Q: What does DFT (PBEsol) give for a neutral missing scandium atom (v_Sc) (3-fold site) in scandium indium sulfide (Sc6InS4) (P2_1/m, no. 11) (44-atom cell, μ_i = μ_i(pure element))?
A: The E_form is 1.94 eV.

Q: What does DFT (r2SCAN) give for a neutral gallium-on-lanthanum antisite defect (Ga_La) in lanthanum nickel gallium germanide (La2Ni3GaGe4) (P-4m2, no. 115) (30-atom cell, μ_i = μ_i(pure element))?
A: The E_form is 3.85 eV.

Q: What does hybrid DFT (HSE06) give for a neutral Sr vacancy in SrPd2ZnGa (I-4m2) (25-atom cell, from the pure elements) (remark: doubtful: it includes the strain energy of another functional's geometry)?
A: The E_form is 3.35 eV.

Task: estimate the DFT (r2SCAN) result for a neutral missing gold atom (v_Au) in AuAg intermetallic (P-3m1, no. 164) (36-site supercell, μ_Au at the Au-rich limit).
Answer: E_form 0.52 eV

Task: estimate the DFT (r2SCAN) result for a neutral P-on-Fe antisite in grattarolaite (Fe3PO7) (R3m) (33-atom cell, from the pure elements) (remark: not the ground state; doubtful).
Answer: E_form -1.81 eV

Q: What does optB88-vdW give for a neutral Ag-on-Co antisite in Ru6CoAg (P4/mmm) (32-atom cell, from the pure elements) (remark: doubtful: it includes the strain energy of another functional's geometry)?
A: The E_form is 2.33 eV.

Task: estimate the SevenNet-l3i5 (machine-learned potential) result for a neutral zinc-on-gold antisite defect (Zn_Au) in BaAuZnIn intermetallic (R3m, no. 160) (32-atom cell, μ_i = μ_i(pure element)).
Answer: E_form 0.82 eV

Q: What does DFT (PBEsol) give for a neutral missing zinc atom (v_Zn) in RuCuZn2 intermetallic (P4/mmm, no. 123) (32-atom cell, μ_i = μ_i(pure element))?
A: The E_form is 2.43 eV.

Q: What does r²SCAN+rVV10 give for a neutral palladium-on-iron antisite defect (Pd_Fe) (site 4 of 4) in Fe15Pd intermetallic (Pm-3m, no. 221) (32-site supercell, μ_Fe at the Fe-rich limit)?
A: The E_form is 0.22 eV.

Task: estimate the DFT (r2SCAN) result for a neutral Ba vacancy (site 1 of 2) in Ba3SiO (Imma) (30-atom cell, from the pure elements).
Answer: E_form 2.05 eV

Q: What does hybrid DFT (HSE06) give for a neutral missing arsenic atom (v_As) (site 1 of 4) in In6AlAs4Sb3 (R3m, no. 160) (42-atom cell, μ_i = μ_i(pure element)) (remark: doubtful: it includes the strain energy of another functional's geometry)?
A: The E_form is 2.86 eV.

Task: estimate the vdW-DF-cx result for a neutral missing bismuth atom (v_Bi) (site 1 of 2) in bismuth indium sulfide (Bi3InS6) (Cmc2_1, no. 36) (40-atom cell, μ_i = μ_i(pure element)) (remark: doubtful: it includes the strain energy of another functional's geometry).
Answer: E_form 3.76 eV

Q: What does PET-MAD-S 1.6 (machine-learned potential) give for a neutral missing aluminum atom (v_Al) in Pd3Al intermetallic (P4/mbm, no. 127) (32-site supercell, μ_Pd at the Pd-rich limit)?
A: The E_form is 0.98 eV.

Q: What does r²SCAN+rVV10 give for a neutral tin interstitial (Sn_i) in SnGeSe3 (P2_1/c, no. 14) (40-atom cell, μ_i = μ_i(pure element))?
A: The E_form is 1.22 eV.

Task: estimate the hybrid DFT (HSE06) result for a neutral Sc-on-Pt antisite in ScPt2Zn (I4/mmm) (32-atom cell, from the pure elements) (remark: doubtful: it includes the strain energy of another functional's geometry).
Answer: E_form 1.99 eV

Task: estimate the optB88-vdW result for a neutral H interstitial in Sr3Ag2In9 (C2/m) (28-atom cell, from the pure elements) (remark: doubtful: it includes the strain energy of another functional's geometry).
Answer: E_form 0.34 eV

Q: What does DFT (LDA) give for a neutral gallium-on-lithium antisite defect (Ga_Li) (site 2 of 2) in ordered LiIn0.5Ga0.5Te2 (I-4, no. 82) (40-atom cell, μ_i = μ_i(pure element)) (remark: doubtful: it includes the strain energy of another functional's geometry)?
A: The E_form is 2.31 eV.

Task: estimate the hybrid DFT (HSE06) result for a neutral Ag vacancy (site 3 of 3) in Ag5Cu (P4/mmm) (24-atom cell, Cu-rich) (remark: doubtful: it includes the strain energy of another functional's geometry).
Answer: E_form 0.86 eV

Q: What does LAK give for a neutral missing phosphorus atom (v_P) (site 5 of 6) in indium gallium aluminum phosphide (In3GaAl2P6) (Pm, no. 6) (24-atom cell, μ_i = μ_i(pure element)) (remark: doubtful: it includes the strain energy of another functional's geometry)?
A: The E_form is 3.32 eV.

Q: What does rev-vdW-DF2 give for a neutral tellurium-on-selenium antisite defect (Te_Se) (site 2 of 2) in ordered GeS0.4Se0.4Te0.2 (Cm, no. 8) (30-atom cell, μ_i = μ_i(pure element)) (remark: doubtful: it includes the strain energy of another functional's geometry)?
A: The E_form is 0.70 eV.

Task: estimate the r²SCAN+D3(BJ)-ATM result for a neutral missing indium atom (v_In) in ordered In0.5Ga0.25Al0.25N (Amm2, no. 38) (32-atom cell, μ_i = μ_i(pure element)) (remark: doubtful: it includes the strain energy of another functional's geometry).
Answer: E_form 6.03 eV

Q: What does TM give for a neutral titanium interstitial (Ti_i) in Ti6FeIn2 intermetallic (P-62m, no. 189) (27-atom cell, μ_i = μ_i(pure element)) (remark: doubtful: it includes the strain energy of another functional's geometry)?
A: The E_form is 2.42 eV.

Task: estimate the BEEF-vdW result for a neutral yttrium-on-calcium antisite defect (Y_Ca) (8-fold site) in Ca3YPt4 intermetallic (I4/mmm, no. 139) (32-atom cell, μ_i = μ_i(pure element)) (remark: doubtful: it includes the strain energy of another functional's geometry).
Answer: E_form -0.87 eV

Task: estimate the hybrid DFT (HSE06) result for a neutral Ge vacancy (site 1 of 2) in Si4CGe3 (P-4m2) (64-atom cell, from the pure elements) (remark: doubtful: it includes the strain energy of another functional's geometry).
Answer: E_form 1.97 eV